First-principles data

Within r2SCAN+rVV10, the reaction [C6H6N]* + TiCl4 → Cl* + [C6H6N]TiCl3 at a full inhibitor layer of aniline (bound by aniline + OH* → C6H6N* + H2O; 2.7 per nm²), less one molecule per cell, on amorphous TiO2 surface with an OH density of 4.1 nm⁻² (cell footprint 1.46 nm²) (remark: not checked against measurements; in the adsorbed product the ligand only bridges to the surface; one patch of a glass that a learned potential made) is found to have a reaction energy with the products still adsorbed, referenced to the separated reactants of -1.05 eV.
gaseous WO2H2 (name: dihydridodioxotungsten) was studied in PBE0-D3(BJ)//ωB97X-D3(BJ) (remark: not checked against measurements), where its vertical ionization potential equals 11.68 eV, its adiabatic ionization energy equals 11.61 eV, its EA_vert equals 1.63 eV, its adiabatic electron affinity E_ea equals 1.97 eV and its vertical detachment energy of the anion equals 2.59 eV.
F on N's site in BN [F-43m] (charge +2, no free-carrier scattering, 1e20 defects/cm³) was studied in HSE06 (partly with r2SCAN force constants) + T-matrix and Boltzmann transport (remark: the same calculation in r2SCAN missed its lab check on dopants that give free carriers; the defect's scattering is probably a little low), where its lattice thermal conductivity (T = 300 K, boundary mean free path Λ_b = 20 nm) equals 59.1 W/m·K, its lattice thermal conductivity (T = 300 K, boundary mean free path Λ_b = 100 nm) equals 153 W/m·K and its lattice thermal conductivity (T = 300 K, boundary mean free path Λ_b = 1000 nm) equals 295 W/m·K.
Within CCSD(T)//PBE0-D3(BJ), the gas-phase reaction GeH2Cl2 → GeHCl2 + H is found to have a reaction enthalpy for bond cleavage at 298 K of 344.5 kJ/mol.
an isolated pair of neutral Ga and Pt atoms (lowest electronic state found, classical scattering by the repulsive part of the potential, by centre-of-mass energy) was studied in scalar-relativistic Hartree-Fock (remark: not checked against measurements), where its σ_MT(E = 100 eV) equals 4.66 Å², its σ_MT(E = 300 eV) equals 3.01 Å², its σ_MT(E = 1000 eV) equals 1.70 Å² and its σ_MT(E = 3000 eV) equals 0.953 Å².
An In atom (bonded to 6 O at 2.05 to 2.33 Å) in amorphous In-Ga-Zn-O (In:Ga:Zn = 4:2:3) (pristine structure from quench run 2) was studied in r2SCAN with semicore states (remark: such values missed their lab check, which had only other elements; a learned potential made the glass), where its ¹¹⁵In quadrupole coupling C_Q (eQV_zz/h) equals -248 MHz.
Within HISS, a W atom occupying a Hf lattice site (W_Hf) in m-HfO2 (total spin moment of 0 μB in the +2 charge state and 1 μB in the +1 charge state) (remark: such values missed their lab check) is found to have a vertical transition energy for radiative electron capture, initial charge state +2 of 2.43 eV and a vertical electron photoionization energy of the defect in charge state +1 of 4.43 eV.
A N atom occupying an O lattice site (N_O) in ordered Hf0.5Zr0.5O2 [Pc] (polar orthorhombic phase, Hf and Zr in alternate (001) planes, charge +2, spin 1/2, on the O site with 2 Hf and 1 Zr at a mean 2.11 Å, about C1 symmetry, nucleus: Zr with 6 O at 2.05 to 2.23 Å and 1 N at 2.22 Å, 2.22 Å from the atom with the most spin) was studied in r2SCAN on HSE06 geometries, where its quadrupole interaction constant eQV_zz/h for zirconium-91 equals 24.4 MHz and its Voronoi spin population of the atom equals -0.010 electrons.
An H atom (neighbours In at 1.86 Å (which has 5 O), In at 2.21 Å (4 O); nearest O at 2.59 and 2.79 Å) at an O vacancy holding one H (charge +1; as H on metal; the missing O was bonded to 4 In; nearest metals In at 2.1 Å, In at 2.2 Å, In at 2.8 Å, Zn at 3.2 Å and In at 3.2 Å) in amorphous indium-zinc oxide (1:1 In:Zn) was studied in DFT (r2SCAN) (remark: such values missed their lab check, which had only other elements; a learned potential made the glass; includes a lasting rearrangement of the glass), where its C_Q(²H) equals 0.035 MHz and its quadrupolar asymmetry parameter η_Q equals 0.50.
Within PBE0-D3(BJ)//ωB97X-D3(BJ), electron-impact cracking of PdF4 gas to PdF3⁺ + F + 2e⁻ (remark: not checked against measurements; a ground state's spin is unsure) is found to have a 0 K thermochemical threshold energy of 14.15 eV.
Within r2SCAN on r2SCAN+rVV10 geometries, a surface O atom (bonded to 2 Si; 1.4 Å below the surface's top heavy atom; one of 4 alike) of α-cristobalite SiO2(101) with 4.9 NH2 per nm² (remark: one of several forms of this termination; the surface is metastable, as it has a lower form) is found to have an O Bader charge (ground state) of -1.62 e and a final-state partial charge on O from Bader analysis, including the charge of the core hole of -0.89 e.
Cl on O's site in amorphous Ga-Zn oxide (Ga:Zn = 2:1) (charge +1, as a chloride ion, with Cl bonded to Ga at 2.25 Å, Ga at 2.46 Å) was studied in DFT (r2SCAN) (remark: a learned potential made the glass), where its highest harmonic wavenumber of the defect with the host atoms frozen equals 291 cm-1 and its Bader charge on that Cl atom equals -0.62 e.
Within r2SCAN+rVV10, monoclinic (P21/c) HfO2 with uncompensated vacancies on 3.12% of the O sites (clamped to the polar phase's (111) plane at +2% biaxial strain, in its own lowest orientation, Hf32O62 cell) is found to have a volumetric mass density of 10.540 g cm⁻³ and an effective IR-active phonon frequency of 344 cm-1.
A Ga atom (bonded to 4 O; 3.46 Å from the defect) at an O vacancy holding one H (charge -1; as H on metal; the missing O was bonded to 1 In, 1 Ga and 1 Zn; nearest metals In at 2.0 Å, Zn at 2.1 Å, Ga at 2.6 Å, Ga at 3.2 Å and Zn at 3.5 Å) in amorphous In-Ga-Zn-O (In:Ga:Zn = 1:2:1) was studied in HSE06 on r2SCAN geometries (remark: such values missed their lab check; a learned potential made the glass; metals trap two of the electrons, and in HSE06 such forms are almost never as stable as charge +1; includes a lasting rearrangement of the glass), where its ⁷¹Ga quadrupole coupling C_Q (eQV_zz/h) equals 19.6 MHz.
A P atom occupying a B lattice site (P_B) in Al7BN8 [Cm] (alloy with an ordered atomic arrangement) was studied in G0W0@r2SCAN + r2SCAN relaxation energies (remark: the host's gap may be too narrow; not converged with the cell's size; not checked against measurements), where its charge-state transition level (2+/0) referenced to the VBM equals 3.68 eV and its charge-state transition level (0/2−) referenced to the VBM equals 4.48 eV.
C2H2 on the Ru/Si-terminated CsCl-type RuSi(110) surface was studied in optB88-vdW//rev-vdW-DF2 (remark: the same calculation in rev-vdW-DF2 missed its lab check), where its adsorption energy E_ads (negative = bound) equals -1.77 eV and its formation energy with CH4(g) and H2(g) as reference states equals 2.66 eV.